When an In atom (bonded to 6 O; 3.90 Å from the defect) at an O vacancy (charge +2; the missing O was bonded to 2 Ga and 3 Zn; nearest metals Zn at 2.1 Å, Ga at 2.2 Å, Zn at 2.4 Å, Zn at 2.4 Å and Ga at 2.8 Å) in a-InGaZnO4 at a low density of 5.53 g/cm³ is calculated with r2SCAN (remark: such values missed their lab check, which had only other elements; a learned potential made the glass; includes a lasting rearrangement of the glass), the C_Q (e²qQ/h) of ¹¹⁵In is -161 MHz and the EFG asymmetry parameter η is 0.50.